First-principles data

ScTlSe2 (#166) (uniaxial [0001] strain of -1.2%) was studied in DFT-r2SCAN, where its ΔE vs. the undeformed cell equals 0.892 meV per atom and its σ (uniaxial, tension positive) equals -0.856 GPa.